DD-r2SCANH with spin-orbit coupling predicts that TeOF2 (space group #4) has a smallest vertical gap relative to the band gap E_g, both from DD-r2SCANH of 0.02 eV.